Simulation summary

Q: What does DFT (r2SCAN) give for the 193Ir Mössbauer parameters of La₂NiIr₄Ge₃ [P4̄m2]?
A: The ⟨δ⟩ relative to Ir metal is 0.23 mm/s.

Q: What does DFT (r2SCAN) give for the 193Ir Mössbauer parameters of La₂NiIr₄P₃ [P4̄m2]?
A: The ⟨δ⟩ relative to Ir metal is -0.08 mm/s.

Task: estimate the DFT (r2SCAN) result for the 193Ir Mössbauer parameters of Ca₄Ir₃ [C2/c].
Answer: ⟨δ⟩ relative to Ir metal 2.24 mm/s

Q: What does DFT (r2SCAN) give for the 193Ir Mössbauer spectrum of LaIrO5 [P-1]?
A: The ⟨δ⟩ relative to Ir metal is 1.37 mm/s.

Task: estimate the DFT (r2SCAN) result for the 193Ir Mössbauer parameters of Co₄NiRhIr₂ [P4/mmm].
Answer: ⟨δ⟩ relative to Ir metal 0.63 mm/s

Q: What does DFT (r2SCAN) give for the 193Ir Mössbauer parameters of Zr₂Ir₄Zn₃ [C2/m]?
A: The ⟨δ⟩ relative to Ir metal is 0.31 mm/s.

Task: estimate the DFT (r2SCAN) result for the 193Ir Mössbauer parameters of Zr₄Ir₃Pt [Pm].
Answer: ⟨δ⟩ relative to Ir metal 1.87 mm/s

Task: estimate the DFT (r2SCAN) result for the 193Ir Mössbauer spectrum of Zr2Ir9Zn [P4/mmm].
Answer: ⟨δ⟩ relative to Ir metal 0.40 mm/s

Task: estimate the DFT (r2SCAN) result for the 193Ir Mössbauer spectrum of Sc4Ir3Al16 [P4/mmm].
Answer: ⟨δ⟩ relative to Ir metal 0.71 mm/s

Q: What does DFT (r2SCAN) give for the 193Ir Mössbauer spectrum of MoFeIr6 [P4/mmm]?
A: The ⟨δ⟩ relative to Ir metal is 0.46 mm/s.

Q: What does DFT (r2SCAN) give for the 193Ir Mössbauer parameters of Zr₄Ir₃ [R3̄m]?
A: The ⟨δ⟩ relative to Ir metal is 1.95 mm/s.

Q: What does DFT (r2SCAN) give for the 193Ir Mössbauer parameters of ScIrGa [P6̄2m]?
A: The ⟨δ⟩ relative to Ir metal is 1.46 mm/s.

Q: What does DFT (r2SCAN) give for the 193Ir Mössbauer parameters of Sc₆MgIr₅ [Immm]?
A: The ⟨δ⟩ relative to Ir metal is 1.34 mm/s.

Q: What does DFT (r2SCAN) give for the 193Ir Mössbauer parameters of Sc₃Ir₄Al₈ [Fm3̄m]?
A: The ⟨δ⟩ relative to Ir metal is 1.04 mm/s.

Task: estimate the DFT (r2SCAN) result for the 193Ir Mössbauer spectrum of Hf4Ir7Ge6 [Im-3m].
Answer: ⟨δ⟩ relative to Ir metal -0.40 mm/s

Task: estimate the DFT (r2SCAN) result for the 193Ir Mössbauer spectrum of Sr2Ir3PtAs4 [P-4m2].
Answer: ⟨δ⟩ relative to Ir metal -0.23 mm/s